DFT results

Formula & Space group & Functional & Remark & Formation energy from the elements [eV atom⁻¹] \\
\hline
Al6 Ge2 Mn1 & P-62m, No. 189 & MACE-MPA-0 (machine-learned potential) & - & -0.06 \\
SrAu2O2 & I41/amd & HSE06 & - & -1.11 \\
Al3 Ga4 N7 & R3m, No. 160 & PBEsol & - & -0.66 \\
Hg2 Mg1 Te6 Zn3 & C2, No. 5 & r²SCAN & - & -0.51 \\
Bi1 Co3 & I4/mmm, No. 139 & PET-OMat-S (machine-learned potential) & - & 0.44 \\
Ba1 Bi1 Ni1 O6 & P312, No. 149 & PBEsol & - & -1.22 \\
Al2 Ta1 Zn1 & P4/mmm, No. 123 & PBEsol & - & -0.17 \\
In5 N2 P2 Sb1 & I-4m2, No. 119 & mBEEF & doubtful: it includes the strain energy of another functional's geometry & 0.05 \\
C12H8AuN5O3 & C2 & MACE-MPA-0 (machine-learned potential) & doubtful: it includes the strain energy of another functional's geometry & -0.07 \\
C16H4F6P2S2 & P-1 & HSE06+D3(BJ) & - & -0.30 \\
SrNi2O6 & P-31m & r²SCAN & - & -1.19 \\
NaCaClBr2 & Cmcm & PBEsol & - & -2.06 \\